Computed values

| crystal | space group | method | DOS within ~0.2 eV of EF [states/eV per atom] |
|---|---|---|---|
| SrZnH4 | P4/mmm | GGA-PBE | 0.119 |